Q: What does DFT-r2SCAN give for Y on Mo's site at the coherent twin boundary on (112) in Mo (space group Im-3m)?
A: The Q_Bader(Y), site nearest the fault plane is 1.29 e, the d_min(Y–X) at the site nearest the fault plane, X = any neighboring atom is 2.839 Å, the Bader charge of Y far from the fault is 1.24 e, the dNN(Y) far from the fault is 2.807 Å and the relaxation volume far from the fault is 7.8 Å³.

Task: estimate the r²SCAN+rVV10 result for single Y atom on suspended single-layer 1T-PtS2 with one V_S in the top face (adsorption site on approach from below).
Answer: atoms-in-molecules (AIM) charge on Y 1.88 e, Hirshfeld moment on Y 0.01 μ_B, total magnetic moment 1 μ_B, shortest Y–S interatomic distance 2.51 Å and shortest Y–Pt interatomic distance 2.67 Å